First-principles data

At the r2SCAN+rVV10 level, Ca2Pd2Sn (space group C2/c) shows a formation energy per atom of -0.8 eV/atom.

According to HSE06, K3Cu3As2 (space group R-3m) has a formation energy per atom of -0.4 eV/atom.

According to r2SCAN, a (201) slab of Al5Ti3 (space group P4/mmm) has a surface energy γ of 1.5 J/m².

At the r2SCAN level, Ga2Sc2Y2O (space group I4/mmm) shows a bulk modulus B of 88 GPa.